Calculated properties

At the rev-vdW-DF2 level, the reaction Co(iPr-amd)2* → Co(iPr-amd)* + iPr-amd* on Al/Co-terminated CoAl(110) (iPr-amd: N,N'-diisopropylacetamidinate) (remark: the saddle has no imaginary mode on a rigid slab; the program warned about an electronic state; DFT didn't follow the whole path) shows a Co-N distance in the transition state (breaking bond) of 2.64 Å, a net Bader charge on the adsorbate in the transition state of -1.99 e and a zero-point correction to the forward barrier of 0.00 eV.